Simulation summary

| Formula | System | Theory | Remark | ΔBE(Al 2p3/2) vs. the substrate peak [eV] |
|---|---|---|---|---|
| clean α-Al₂O₃(0001) | surface Al atom (bonded to 3 O, and to Cl of the adsorbate; 0.7 Å above the adsorbate-free surface's top heavy atom) beside intact adsorbed MoOCl4, coverage 0.73 per nm² | PBEsol ΔSCF on r²SCAN+rVV10 geometries | its lab check passed, but had no case like this; partly dissociated, with a bond stretched by over 18%; a bond of the surface opens | 0.60 |